otherwise clean GaAs(001)-c(4×4)β, reaction Cl* → Cl(g) (desorption of a radical) at a surface As atom, a neighbouring As bears nothing, the dimer is the middle one of its block, 1.28 nm² cell
functional: HSE06-D3(BJ)//r2SCAN+rVV10
remark: not checked against measurements; the surface rearranged as it relaxed
desorption energy: 1.92 eV

the reaction BH2OC(CH3)(CHC(CH3)(O))* → acac* + BH2* on Cu(111), acac: acetylacetonate
functional: optB88-vdW//rev-vdW-DF2
remark: not checked against measurements
reaction energy relative to isolated adsorbed species, without coadsorbate interactions: 0.83 eV

free pair of neutral calcium and niobium atoms, lowest state found, a positive value means Nb is the positive end of the dipole
functional: scalar-relativistic r2SCAN
dipole moment function μ(R) at R = 0.6 Å: 2.07 D
dipole moment function μ(R) at R = 0.7 Å: 2.29 D
dipole moment function μ(R) at R = 0.8 Å: 2.85 D
dipole moment function μ(R) at R = 0.9 Å: 1.53 D
dipole moment function μ(R) at R = 1 Å: 0.28 D
dipole moment function μ(R) at R = 1.1 Å: 0.54 D

non-crystalline HfO2 carrying 6.7 OH per nm² of surface, surface Hf atom (bonded to 6 O, and to N of the adsorbate; 1.4 Å below the adsorbate-free surface's top heavy atom) beside intact adsorbed Sn(NMe2)4, adsorbed at an areal density of 0.84/nm²
functional: r2SCAN on r2SCAN+rVV10 geometries
remark: one small patch, and a learned potential made the glass; at best metastable, as a reacted form is lower; a bond of the surface opens
Bader effective charge of hafnium in the ground state: 2.65 e
Q_Bader of Hf (final state, incl. core-hole charge): 2.77 e

amorphous In-Zn mixed oxide with a molar In-to-Zn ratio of 1:5, In atom (neighbours O at 2.06, 2.11, 2.19 and 2.19 Å; nearest metal Zn at 2.68 Å; 2.32 Å from the defect) with the most spin in its sphere at an O vacancy (charge +1; the missing O was bonded to 2 In and 2 Zn; nearest metals Zn at 2.0 Å, In at 2.3 Å, Zn at 2.5 Å, In at 2.9 Å and Zn at 3.3 Å)
functional: LAK on r2SCAN geometries
remark: a learned potential made the glass; it may ionize in a larger cell; this form is never the stable one in HSE06
local s spin magnetization inside the PAW sphere: 0.068 electrons
p contribution to the atom's net spin in its projector augmented-wave (PAW) sphere: 0.035 electrons
atomic d spin population ρ_d within the PAW radius: 0.009 electrons

non-crystalline Ta2O5 with 4.7 surface OH groups per square nanometer, reaction [C4H9S]* + MoO2Cl2 → Cl* + [C4H9S]MoO2Cl at a full inhibitor layer of butanethiol (bound by BuSH + OH* → C4H9S* + H2O; 3.1 per nm²), less one molecule per cell,, lateral cell area 1.27 nm², under 10 Pa of gas
functional: transition-state theory on optB88-vdW//r2SCAN+rVV10
remark: not checked against measurements; one patch of a glass that a learned potential made; the slab has a lower form; with estimated vibrations
activation energy for reaction out of the adsorbed state from the Arrhenius equation at 400 °C: 0.42 eV
lg(k/s⁻¹) for the reaction starting from the adsorbed state, 400 °C: 9.7
log10(k_rev/s⁻¹) at 400 °C: 9.4
Arrhenius activation energy of the gaseous product's desorption step, 400 °C: 1.16 eV
log10 of the rate coefficient for desorption of the gaseous product in s⁻¹ at 400 °C: 10.9
log10 of the reactive uptake coefficient at 400 °C: -0.6

gas-phase reaction Ru(EtCp)(dmpd) + H2 → Ru(EtCp)H + Hdmpd, dmpd: 2,4-dimethylpentadienyl
functional: PBE0-D3(BJ)
size of the imaginary frequency along the reaction coordinate at the transition state: 1603 1/cm
transition-state H-H bond length (bond being broken): 1.025 angstrom
interatomic distance between ruthenium and carbon in the transition state, for the bond that breaks: 3.434 angstrom
r‡(C···H), forming: 1.461 angstrom
r‡(Ru···H), forming: 1.714 angstrom

rutile (titanium(IV) oxide), palladium atom occupying a titanium lattice site (PdTi)
functional: HSE
remark: less sure for a partly filled d or f shell; a charge may not be stable; the host's gap is unsure
E(0/-1) - E_VBM: 1.91 eV
E_CBM - E(0/-1): 1.50 eV
E(-1/-2) - E_VBM: 2.12 eV
E_CBM - E(-1/-2): 1.29 eV

gas-phase ligand exchange Rh(C2H4)2(acac) + BH3 → RhH(C2H4)2 + BH2OC(CH3)(CHC(CH3)(O)), acac: acetylacetonate
functional: PBE0-D3(BJ)//ωB97X-D3(BJ)
remark: not checked against measurements
enthalpy of reaction at 298 K: -56.5 kJ mol⁻¹

Mo(110), with half a layer of O in threefold hollows (2×1), surface Mo atom (bonded to O and 10 Mo, and to Br of the adsorbate; 1.0 Å below the adsorbate-free surface's top heavy atom; one of 3 alike) beside intact adsorbed HfBr4, coverage 0.89 per nm²
functional: r2SCAN+rVV10
remark: partly dissociated, with a bond stretched by over 18%
r(Mo-O): 2.21 angstrom
d_min(Mo–Mo): 2.58 angstrom
largest bond length d(Mo–Mo): 3.28 angstrom
Mo–Br(ads) bond length: 2.73 angstrom

amorphous phase of In-Ga-Zn-O with 5:1:3 cation stoichiometry, O atom (bonded to 3 In; 3.19 Å from the defect) at interstitial H (charge -1; as a hydroxyl; nearest metals Zn at 2.4 Å, Ga at 2.5 Å, In at 2.6 Å, In at 2.7 Å and In at 2.8 Å)
functional: LAK on r2SCAN geometries
remark: such values missed their lab check; a learned potential made the glass; metals trap two of the electrons, and in HSE06 such forms are almost never as stable as charge +1
¹⁷O quadrupole coupling constant (C_Q): 4.97 MHz

hydroxylated α-cristobalite SiO2(101) (single silanols, 4.9 OH/nm²), band of the O-H stretch of OH bonded to Hf (one mode per cell) at the reacting site after the step Hf-O-H* + ZrCl4 → Hf-O-ZrCl3* + HCl (earlier: HfCl4 binds at O-H and loses Cl as HCl, then H2O replaces the grafted group's Cl with OH, releasing HCl (three times)), cell area 1.6 nm²
functional: r2SCAN+rVV10
remark: not checked against measurements; the product may have lower forms
infrared band strength per cell for out-of-plane polarisation: 32 km/mol